First-principles data

With PBEsol, we obtain for Ca2KRbSb2 (space group P4mm, No. 99) an average electron effective mass of 0.64 mₑ.